Computed values

r²SCAN+rVV10 gives a gain peak (mostly the C-H stretch of CH2 bonded to C and N; the higher in wavenumber of 2 such) in the infrared difference spectrum (after less before, reacting groups only, field normal to the surface, 20 cm-1 line width) of the step O-H* + SiMe3(NC4H8) → O-SiMe2(NC4H8)* + CH4 on amorphous SiO₂ surface carrying 4.1 × 10¹⁴ OH/cm² (1.5 nm² surface cell) (remark: such values missed their lab check in r2SCAN+rVV10; one small patch, and a learned potential made the glass; the product may have lower forms) a band position (harmonic approximation) of 3020 cm⁻¹. r²SCAN+rVV10 predicts that the band of the bend of CH bonded to two C and Ru (mixed with the C-C stretch of CH bonded to two C and Ru; the 3rd highest in wavenumber of 4 such; 2 modes per cell) at the reacting site after the step N-H* + RuCp2 → N-Ru(C5H5)* + CpH on (0001) surface of β-Si₃N₄ bearing 6.0 NH₂ and 6.0 NH per square nanometer (1.5 nm² surface cell) (remark: such values missed their lab check in r2SCAN+rVV10; the product may have lower forms) has an intensity-weighted average harmonic wavenumber of 1004 cm⁻¹ and a harmonic wavenumber with deuterium substituted for hydrogen of 775 cm⁻¹. r²SCAN+rVV10 predicts that the band of the Si-O stretch of OH bonded to Si (mixed with the bend of OH bonded to Si; motion of the slab's own bonds; the higher in wavenumber of 2 such; one mode per cell) at the reacting site after the step H2O(g) → OH* + H* (at the two atoms of one dimer (bare Si and bare Ge)) on Si(001)-(2×1):H surface (termination intact outside the sites involved) (2.4 nm² surface cell) (remark: the product may have lower forms) has a band position (harmonic approximation) of 884 cm⁻¹ and a harmonic wavenumber with deuterium substituted for hydrogen of 838 cm⁻¹.